Computed values

## an adatom of Y on free-standing monolayer 1T-SnS2
r2SCAN+rVV10 results
remark: a shallow level, mostly set by the cell's size; depends on the cell's size; such values missed their lab check
(+1/0) level relative to the valence band maximum: 1.57 eV
donor ionization energy (+1/0): 0.38 eV
(+1/0) charge transition level relative to the vacuum level: -5.54 eV

## 3C-SiC, Ge-on-C substitution (Ge_C)
HSE results
remark: a charge may not be stable
(+2/+1) level relative to the valence band maximum: 0.01 eV
(+2/+1) level's depth below the conduction band minimum: 2.22 eV

## monoclinic HfO2 (P21/c), B on O's site, on the 4e site with 3 Hf + 1 O neighbours at a mean 2.19 Å
G₀W₀@r2SCAN + r2SCAN relaxation energies results
remark: the host's gap may be too narrow; not converged with the cell's size; not checked against measurements
(+3/+1) level relative to the valence band maximum: 3.79 eV

## tetragonal GeSi3 (P-4m2, tetragonal), Re-on-Ge substitution (Re_Ge), alloy with an ordered atomic arrangement
G₀W₀@r2SCAN + r2SCAN relaxation energies results
remark: spin-orbit coupling matters here, and is left out; less sure for a partly filled d or f shell; not converged with the cell's size; not checked against measurements
acceptor ionization energy (0/-1): 0.38 eV

## 2% biaxially compressed free-standing ML 2H-MoS2 containing one N_S defect
HSE results
remark: such values missed their lab check
(+1/0) level relative to the valence band maximum: -0.21 eV
donor ionization energy (+1/0): 2.71 eV
(+1/0) charge transition level relative to the vacuum level: -6.49 eV
acceptor ionization energy (0/-1): 1.03 eV
(0/-1) level's depth below the conduction band minimum: 1.47 eV
(0/-1) charge transition level relative to the vacuum level: -5.25 eV

## Au on Pt's site beside a vacancy of Se in free-standing monolayer 1T-PtSe2
dielectric-dependent range-separated hybrid r2SCAN results
remark: an unsure charge correction; such values missed their lab check
(+2/+1) level relative to the valence band maximum: -0.25 eV
(+2/+1) level's depth below the conduction band minimum: 2.72 eV
(+2/+1) charge transition level relative to the vacuum level: -6.69 eV

## free-standing single layer of 1T-HfS2 with one adsorbed titanium atom
HSE results
remark: such values missed their lab check
(+2/+1) level relative to the valence band maximum: 1.10 eV
(+2/+1) level's depth below the conduction band minimum: 1.08 eV
(+2/+1) charge transition level relative to the vacuum level: -5.96 eV
(+1/0) level relative to the valence band maximum: 1.76 eV
donor ionization energy (+1/0): 0.42 eV
(+1/0) charge transition level relative to the vacuum level: -5.29 eV

## rutile SnO2, Nb-on-Sn substitution (Nb_Sn)
r2SCAN with HSE06 band edges + a polaron self-interaction correction results
remark: less sure for a partly filled d or f shell; the host's gap may be too narrow; this method missed its lab check
(+1/0) level relative to the valence band maximum: 2.75 eV
donor ionization energy (+1/0): 0.10 eV

## zinc-blende InSb, Ge-on-Sb substitution (Ge_Sb)
DD-RSH-CAM + a hydrogenic model with r2SCAN's band mass results
remark: an unsure finite-size correction; spin-orbit coupling matters here, and is left out; this method missed its lab check
acceptor ionization energy (0/-1): 0.02 eV
(0/-1) level's depth below the conduction band minimum: 0.42 eV
experiment: InSb (F-43m): defect level above the valence band = 9.25 meV (for Ge, acceptor, Sb site, far-infrared absorption), defect level above the valence band = 9 meV (for Ge, shallow acceptor, approximate)

## monoclinic indium gallium zinc oxide (InGaZnO4) (P2/m, monoclinic), O vacancy defect (Vac_O), cation-ordered structure, O site coordinated by 3 In + 1 Zn, average distance 2.12 Å, total magnetic moment 1 μB for q = +1 and 0 μB for q = 0, metastable configuration for q = 0
HSE results
remark: one charge is never the lowest (negative U)
(+1/0) level relative to the valence band maximum: 2.43 eV
donor ionization energy (+1/0): 0.59 eV

## cubic magnesium oxide (MgO) (Fm-3m, cubic), F-N pair (F_O–N_O), charge-state-specific ground-state geometry
DD-r2SCAN results
remark: not checked against measurements
(+1/0) level relative to the valence band maximum: 3.25 eV
dε(+1/0)/dP, referenced to the VBM: 2 meV/GPa
linear pressure coefficient of E_CBM − ε(+1/0): 63 meV/GPa

## triclinic Ge4Se3S (P-1, triclinic), La-on-Ge substitution (La_Ge), ordered alloy, host site 2i (neighbors: 1 × S, 2 × Se, ⟨d⟩ = 2.53 Å)
HSE06 + a hydrogenic model with r2SCAN's band mass results
remark: less sure for a partly filled d or f shell; this method missed its lab check
(+1/0) level relative to the valence band maximum: 1.45 eV
donor ionization energy (+1/0): 0.01 eV

## h-BN (P6_3/mmc, hexagonal), interstitial W atom (W_i)
HSE results
remark: a lower state may be missing; spin-orbit coupling matters here, and is left out; less sure for a partly filled d or f shell; a charge may not be stable; the host's gap may be too narrow; this method missed its lab check
(+3/+2) level relative to the valence band maximum: 0.01 eV
(+3/+2) level's depth below the conduction band minimum: 5.50 eV

## rhombohedral YOF, interstitial N atom (N_i)
HSE results
remark: a lower state may be missing; the carriers may be the host's own; a charge may not be stable; the host's gap may be too narrow; this method missed its lab check
(+3/+2) level relative to the valence band maximum: 1.02 eV
(+3/+2) level's depth below the conduction band minimum: 5.61 eV

## hexagonal GaN, interstitial Ta atom (Ta_i)
G₀W₀@r2SCAN + r2SCAN relaxation energies results
remark: a lower state may be missing; spin-orbit coupling matters here, and is left out; less sure for a partly filled d or f shell; an unsure finite-size correction; the host's gap may be too narrow; the guest may have taken a host atom's site; not converged with the cell's size; not checked against measurements
(+3/+2) level relative to the valence band maximum: 2.37 eV

## α-Ga2O3, Al-on-Ga substitution (Al_Ga)
HSE results
remark: the carriers may be the host's own; a charge may not be stable; the host's gap may be too narrow
(+2/0) level relative to the valence band maximum: 0.47 eV
(+2/0) level's depth below the conduction band minimum: 4.16 eV